We ran PBE on Pb3Se2Te (C2/m, No. 12) (Immm ordered phase) and found that its ΔE vs. C2/m order is 4.748 meV per atom.
When AlTaO4 (P-1, No. 2) (P-1 ordered phase, 53% dissimilar pairs) is calculated with PBE, the ΔE vs. C2/m order is 47.59 meV per atom.